Simulation summary

r²SCAN on HSE06 geometries predicts that Mg replacing Zr in monoclinic ZrO$_{2}$ (P2$_{1}$/c) (charge -1, spin 1/2, about C1 symmetry, nucleus: Zr with 7 O at 2.03 to 2.25 Å, 2.2 Å from the atom with the most spin) (remark: this charge is never the stable one; the isotropic part lacks core polarization; in a test radical the isotropic part was over 25% off the all-electron value) has a Zr-91 spin-dipolar hyperfine constant A$_{dip}$ (A∥ = A$_{iso}$ + 2A_dip) of 0.64 MHz.